* V_O near the a-SiO$_2$/a-InGaZnO$_4$ interface, model 2, interface 1, depth 1.2 Å into a-InGaZnO$_4$, CN(In) = 1, CN(Zn) = 2: hybrid DFT (HSE06) (remark: one site in one model; the defect moves or rebonds away from this site) total spin moment in charge state +2 0.00 Bohr magnetons, shortest interatomic distance across the vacant site, Zn-In, for charge state q = +2 3.10 Å
* C_Si defect near the polar-face SiO$_2$/4H-SiC interface, site bound to 4 C in 4H-SiC, 1.4 Å from interface 2, where its (000-1) carbon face meets SiO$_2$: hybrid DFT (HSE06) (remark: one site in one model) total spin moment in charge state +1 1 Bohr magnetons, nearest-neighbor distance of the C atom, to C, charge state +1 1.518 Å, intrinsic atomic orbital (IAO) partial charge of C in charge state +1 0.18 e, Hirshfeld spin population of the most spin-polarized atom, C, charge state +1 0.43 Bohr magnetons